formula  space group  system  theory  remark  result
SnSSe  P3m1  P3m1 order with 40% unlike pairs  LDA  -  volume 23 Å3/atom
Ti2PbBaO6  Pmm2  -3% biaxial strain in the (100) plane  r2SCAN  doubtful: it relaxed to a cell whose proportions differ from the given one's by over 8%  me* 0.72 m_e